DFT results

| Compound | Symmetry | Case | observed | Functional | Result |
|---|---|---|---|---|---|
| SrNbVO₆ | P2₁/c, #14 | - | - | r2SCAN+rVV10 | ρ_calc 4.43 g/cc; signed distance to the hull of all other phases (positive above) 2 meV/atom; E_coh 6.44 eV per atom |
| Li₃NbO₃ | Pmn2₁, #31 | - | - | r2SCAN | ρ_calc 4.17 g/cc; signed distance to the hull of all other phases (positive above) 52 meV/atom; E_coh 5.10 eV per atom |
| ScIn₃S₆ | Pmm2, #25 | - | - | r2SCAN+rVV10 | ρ_calc 4.14 g/cc; signed distance to the hull of all other phases (positive above) 10 meV/atom; E_coh 4.18 eV per atom |
| delta-Ni₂Al₃ | - | - | density = 4.76 g/cm³ (hexagonal) | r2SCAN | ρ_calc 4.87 g/cc; E_coh 4.66 eV per atom; D(EF) 0.233 per eV per atom |
| Y₂Mn₃Ni | R-3m, #166 | spin-restricted | - | r2SCAN | ρ_calc 7.25 g/cc; E_coh 3.47 eV per atom; D(EF) 1.132 per eV per atom |
| Cu₃Co₂Se₄ | P-42m, #111 | - | - | r2SCAN | ρ_calc 6.07 g/cc; signed distance to the hull of all other phases (positive above) 84 meV/atom; E_coh 3.67 eV per atom; D(EF) 0.28 per eV per atom |
| Zr₂IrPtGeAs | P2₁/m, #11 | - | - | r2SCAN+D4 | ρ_calc 11.84 g/cc; D(EF) 0.104 per eV per atom |
| CrMnAsF | P2/m | - | - | r2SCAN+rVV10 | ρ_calc 5.72 g/cc; signed distance to the hull of all other phases (positive above) 86 meV/atom; E_coh 4.02 eV per atom; D(EF) 0.23 per eV per atom |